compound & symmetry & functional & result \\
\hline
lutetium indium vanadium oxide LuInV$_2$O$_8$ & I-4, #82 & DFT-r2SCAN & static dielectric constant ε$_0$ 17.7 \\
AgIr2Cu & P4/mmm & r²SCAN+rVV10 & V/N 14.3 Å³/atom \\